With harmonic transition-state theory on RPBE//rev-vdW-DF2, we obtain for decomposition of chemisorbed HI into hydrogen and iodine adatoms on Mo(321) pre-covered with 6.3 iodine atoms per nm² (1.11 nm² cell) a log10(k_rev/s⁻¹) at 300 °C, per site at unit coverages of -2.3. Calculations on NH₂NH adsorbed on the (0001) surface of Ru precovered with 1.3 chd per nm² (1.59 nm² cell, chd: 1,3-cyclohexadiene) with RPBE//rev-vdW-DF2 (remark: the same calculation in rev-vdW-DF2 missed its lab check on clean surfaces; the search may have missed a lower arrangement of the layer; the clean surface's cell may differ in width) yield a change in E_ads with respect to the pristine surface (positive = less strongly bound) of 0.23 eV.